Calculated properties

PET-OMat-S (machine-learned potential) run on Zn₂CdHgTe₄ in P-42m (remark: without LO-TO splitting) finished: highest-frequency Γ mode without LO–TO splitting = 161 cm^-1
LDA run on In₂ClBr in P4/mmm (remark: without LO-TO splitting) finished: highest-frequency Γ mode without LO–TO splitting = 142 cm^-1
PBEsol run on ScAsSe2Te, sheet (remark: without LO-TO splitting) finished: highest-frequency Γ mode without LO–TO splitting = 280 cm^-1
PET-OMAD-S (machine-learned potential) run on vacancy-ordered double perovskite cesium hafnium iodide (remark: without LO-TO splitting) finished: highest-frequency Γ mode without LO–TO splitting = 151 cm^-1
PBE run on WSiC₂ in P6₃mc, -3% biaxial strain in the (0001) plane (remark: without LO-TO splitting) finished: highest-frequency Γ mode without LO–TO splitting = 838 cm^-1
PET-MAD-S 1.6 (machine-learned potential) run on SnSi₃C₄ in P-43m, -1% uniaxial strain along [111] (remark: without LO-TO splitting) finished: highest-frequency Γ mode without LO–TO splitting = 835 cm^-1
PET-OMat-S (machine-learned potential) run on CrFeBSb in Pmn2₁ (remark: without LO-TO splitting) finished: highest-frequency Γ mode without LO–TO splitting = 614 cm^-1
PBEsol run on InAl5 in C2/m (remark: without LO-TO splitting) finished: highest-frequency Γ mode without LO–TO splitting = 290 cm^-1